DFT results

| formula | system | method | remark | result |
|---|---|---|---|---|
| amorphous Si3N4 with 4.3 NH2 and 4.3 NH per nm², carrying the product of RuCpEt(CO)2 → RuC9H10O2* (with new covalent bonds) | reaction Ru(C5H5)Et(CO)2* + H2 → RuH(C5H5)(CO)2* + C2H6, 1.16 nm² surface unit cell, gas-phase pressure of 10 Pa | transition-state theory on rev-vdW-DF2//r²SCAN+rVV10 | not checked against measurements; a higher saddle may lie on the way; an approximate top, which may be no true saddle; its edge-sharing tetrahedra may be unusually reactive; one patch of a glass that a learned potential made; the adsorbed and transition states count from slightly different forms of the surface; the reference surface relaxed to a lower form; the slab has a lower form; with estimated vibrations | log10 of the site-normalised net rate (s⁻¹) at 150 °C, parallel reactions not considered -19.4; log10 of the site-normalised net rate (s⁻¹) at 250 °C, parallel reactions not considered -15.2; log10 of the site-normalised net rate (s⁻¹) at 350 °C, parallel reactions not considered -12.4; log10 of the site-normalised net rate (s⁻¹) at 450 °C, parallel reactions not considered -10.3 |
| bare Cu(111) | reaction CoCp(CO)2 → Co(CO)2* + C5H5* (CoCp(CO)2 = dicarbonyl(cyclopentadienyl)cobalt) at a full inhibitor layer of butanethiol (bound by BuSH → C4H9S* + ½ H2; 6.1 per nm²), 1.48 nm² cell, gas at 10 Pa | transition-state theory on r²SCAN+rVV10 | not checked against measurements; a structure isn't fully relaxed; from a constrained structure, not a true saddle; the final products' energy is unknown; the inhibitors move aside, over an unknown barrier; with estimated vibrations | log10 of the site-normalised net rate (s⁻¹) at 150 °C, parallel reactions not considered -70.7; log10 of the site-normalised net rate (s⁻¹) at 250 °C, parallel reactions not considered -57.4; log10 of the site-normalised net rate (s⁻¹) at 350 °C, parallel reactions not considered -48.2 |